Simulation summary

Within r2SCAN+rVV10, a Mg atom (bonded to 2 C, and to 4 Ru of the surface) of intact adsorbed MgCp2 on clean Ru(0001) surface (coverage 0.99 per nm²) (remark: partly dissociated, with a bond stretched by over 18%) is found to have a Mg–C bond length of 2.27 Å, a min. Mg-Ru bond length (to surface) of 2.59 Å, a length of the longest bond from magnesium to surface ruthenium of 3.12 Å and a vertical distance above the highest heavy atom of the adsorbate-free surface of 2.1 Å.